Simulation summary

Q: What does PW6B95-D3(BJ)//ωB97X-D3(BJ) give for the gas-phase ligand exchange between Mo(N(CH₃)₂)4 and AlH₃ yielding MoH(N(CH₃)₂)3 and AlH₂(N(CH₃)₂) (remark: not checked against measurements)?
A: The transition-state enthalpy at 298 K (relative to the separated reactants, singlet path, step 2 of 2) is -118.5 kJ/mol.